First-principles data

orthorhombic LaScO3 (Pnma) by DFT (r2SCAN) → calculated density 5.78 g/cm³, ΔE vs. competing phases -63 meV atom⁻¹, atomisation energy per atom 7.13 eV atom⁻¹ [experiment: density 5.786 g/cm³ (perovskite, from unit-cell volume)]
α-arsenic by r2SCAN+rVV10 → calculated density 5.70 g/cm³, ΔE vs. competing phases 0 meV atom⁻¹, atomisation energy per atom 3.06 eV atom⁻¹, density of states at the Fermi level 0.08 per eV per atom [experiment: density 5720 kg/m³, or 5.72 g/cm³ (gray, rhombohedral, 293 K), cohesive energy 302.5 kJ/mol, or 3.135 eV per atom]
Cr₄Li₃O₈ (R-3m) by r2SCAN+U → calculated density 4.24 g/cm³, ΔE vs. competing phases 40 meV atom⁻¹
Mg3Cr2S6 (P-31c) by DFT (r2SCAN) → calculated density 3.15 g/cm³, atomisation energy per atom 4.05 eV atom⁻¹
NbYGe (P4/nmm) by revTPSS → calculated density 6.75 g/cm³, density of states at the Fermi level 0.56 per eV per atom
potassium magnesium hydride (Pm-3m) by DFT (r2SCAN) → calculated density 1.74 g/cm³, ΔE vs. competing phases -17 meV atom⁻¹, atomisation energy per atom 2.28 eV atom⁻¹
2H-barium cobaltite by DFT (r2SCAN) → calculated density 6.22 g/cm³, ΔE vs. competing phases -66 meV atom⁻¹, atomisation energy per atom 5.08 eV atom⁻¹, density of states at the Fermi level 0.49 per eV per atom [experiment: density 6.1 g/cm³ (BaNiO3 type)]
BiIn3Te2 (I4/mmm) by r2SCAN+rVV10 → calculated density 7.51 g/cm³, ΔE vs. competing phases 30 meV atom⁻¹, atomisation energy per atom 2.86 eV atom⁻¹, density of states at the Fermi level 0.33 per eV per atom
Sb₃AsS₆ (Pmc2₁) by r2SCAN+rVV10 → calculated density 4.38 g/cm³, ΔE vs. competing phases 20 meV atom⁻¹, atomisation energy per atom 3.25 eV atom⁻¹
MoVLiO₆ (Cm) by DFT (r2SCAN) → calculated density 3.96 g/cm³, ΔE vs. competing phases 11 meV atom⁻¹, atomisation energy per atom 5.53 eV atom⁻¹
TlLiRb₂F₆ (Fm-3m) by DFT (r2SCAN) → calculated density 5.38 g/cm³, ΔE vs. competing phases -1 meV atom⁻¹, atomisation energy per atom 3.74 eV atom⁻¹
Rh₂TbGe₂ (I4/mmm) by DFT (r2SCAN) → calculated density 9.73 g/cm³, ΔE vs. competing phases -42 meV atom⁻¹, density of states at the Fermi level 0.49 per eV per atom
NiFeO(PO4) (Pnma) by DFT (r2SCAN) → calculated density 4.36 g/cm³, ΔE vs. competing phases -19 meV atom⁻¹, atomisation energy per atom 5.29 eV atom⁻¹
Pt₈LaSrB₂ (P6/mmm) by DFT (r2SCAN) → calculated density 15.04 g/cm³, ΔE vs. competing phases -14 meV atom⁻¹, atomisation energy per atom 6.10 eV atom⁻¹, density of states at the Fermi level 0.29 per eV per atom
Ba₂SrAs₂O₈ (R-3m) by DFT (r2SCAN) → calculated density 5.35 g/cm³, ΔE vs. competing phases 9 meV atom⁻¹, atomisation energy per atom 5.15 eV atom⁻¹
RhSr₄SbO₈ (Cmmm), ISPIN = 1 by DFT (r2SCAN) → calculated density 5.90 g/cm³, atomisation energy per atom 5.12 eV atom⁻¹
Os₃Co (P-6m2) by DFT (r2SCAN) → calculated density 19.56 g/cm³, ΔE vs. competing phases 119 meV atom⁻¹, atomisation energy per atom 7.15 eV atom⁻¹, density of states at the Fermi level 0.68 per eV per atom
ZrTi2O (Cmmm) by DFT (r2SCAN) → calculated density 5.69 g/cm³, ΔE vs. competing phases -33 meV atom⁻¹, atomisation energy per atom 6.03 eV atom⁻¹, density of states at the Fermi level 0.57 per eV per atom
Ag₇Na₆ (R-3m) by DFT (r2SCAN) → calculated density 5.20 g/cm³, ΔE vs. competing phases 17 meV atom⁻¹, atomisation energy per atom 2.08 eV atom⁻¹, density of states at the Fermi level 0.30 per eV per atom
Zn₁₆NiY₂ (R3m) by DFT (r2SCAN) → calculated density 7.36 g/cm³, ΔE vs. competing phases 25 meV atom⁻¹, atomisation energy per atom 2.20 eV atom⁻¹, density of states at the Fermi level 0.35 per eV per atom
Pd2MnSn (Fm-3m) by DFT (r2SCAN) → calculated density 9.84 g/cm³, ΔE vs. competing phases -5 meV atom⁻¹, atomisation energy per atom 4.20 eV atom⁻¹, density of states at the Fermi level 0.38 per eV per atom
TmCuMo2O8 (C2/c) by DFT (r2SCAN) → calculated density 6.76 g/cm³, ΔE vs. competing phases 3 meV atom⁻¹
Gd₂BaO₄ (Pnma) by DFT (r2SCAN) → calculated density 7.57 g/cm³, ΔE vs. competing phases -32 meV atom⁻¹, atomisation energy per atom 6.54 eV atom⁻¹
Ba2MnTeO6 (Fm-3m) by DFT (r2SCAN) → calculated density 6.62 g/cm³, ΔE vs. competing phases 36 meV atom⁻¹, atomisation energy per atom 4.98 eV atom⁻¹